crystal  symmetry  case  functional  remark  smallest-magnitude principal value of the ⁶⁹Ga hyperfine tensor [MHz]  intermediate-magnitude principal value of the ⁶⁹Ga hyperfine tensor [MHz]  ⁶⁹Ga principal hyperfine coupling constant (largest in magnitude) [MHz]
β-Ga$_2$O$_3$  C2/m  complex of an O monovacancy and Li substituting for Ga, charge +1, spin 1/2, on the Ga site with 4 O at a mean 1.84 Å and the O site with 3 Ga at a mean 1.91 Å, about C1 symmetry, nucleus: Ga with 4 O at 1.83 to 1.86 Å, 3.34 Å from the atom with the most spin  DFT-HSE06  the isotropic part lacks core polarization  -15.6  -16.8  -17.2
wurtzite GaN  -  complex of a Ga monovacancy and Mn substituting for Ga, charge -2, spin 3/2, about Cs symmetry, nucleus: Ga with 4 N at 1.94 to 1.96 Å, 3.21 Å from the atom with the most spin, mean of 2 alike  DFT-HSE06  may be spin-contaminated; the isotropic part lacks core polarization  6.52  6.72  8.46